First-principles data

formula & theory & remark & result \\
\hline
GaN covered by amorphous Nd$_{0.8}$Sc$_{0.2}$O$_{1.09}$N$_{0.27}$ & r2SCAN with hybrid band edges & a learned potential made the glass; 4f levels left out & valence band offset (barrier for holes from GaN into Nd$_{0.8}$Sc$_{0.2}$O$_{1.09}$N$_{0.27}$) -0.491 eV \\
amorphous Si0.7Sc0.3O1.13N0.48 on GaN & r2SCAN with hybrid band edges & a learned potential made the glass & valence band offset (barrier for holes from GaN into Si$_{0.7}$Sc$_{0.3}$O$_{1.13}$N$_{0.48}$) 0.423 eV \\
amorphous Ta1O1.82N0.45 on 4H-SiC & r2SCAN with hybrid band edges & a learned potential made the glass & valence band offset (barrier for holes from 4H-SiC into Ta$_1$O$_{1.82}$N$_{0.45}$) 1.09 eV \\
Hf$_3$Sc/amorphous Al$_2$O$_3$ interface & r2SCAN with HSE06 band edges & a learned potential made the glass; doubtful & φ$_{Bp}$ 4.68 eV \\
Co$_3$Hf/amorphous Al$_2$O$_3$ interface & r2SCAN with HSE06 band edges & a learned potential made the glass; doubtful & φ$_{Bp}$ 4.40 eV \\
Pt3V on amorphous HfO2 & r2SCAN with HSE06 band edges & a learned potential made the glass; doubtful & φ$_{Bp}$ 3.14 eV \\
In$_3$Sn/amorphous Al$_2$O$_3$ interface & r2SCAN with HSE06 band edges & a learned potential made the glass; doubtful & φ$_{Bp}$ 4.42 eV \\
GaN covered by amorphous Be$_2$Ga$_2$O$_5$ & r2SCAN with hybrid band edges & a learned potential made the glass & valence band offset (barrier for holes from GaN into Be$_2$Ga$_2$O$_5$) 1.36 eV \\
ScY/amorphous SiO$_2$ interface & r2SCAN with HSE06 band edges & a learned potential made the glass; doubtful & φ$_{Bp}$ 5.94 eV \\
Ti on amorphous Al2O3 & r2SCAN with HSE06 band edges & a learned potential made the glass; doubtful & φ$_{Bp}$ 4.62 eV \\
Ir$_3$Ag/amorphous HfO$_2$ interface & r2SCAN with HSE06 band edges & a learned potential made the glass; doubtful & φ$_{Bp}$ 3.49 eV \\
MoTi/amorphous ZrO$_2$ interface & r2SCAN with HSE06 band edges & a learned potential made the glass; doubtful & φ$_{Bp}$ 4.07 eV \\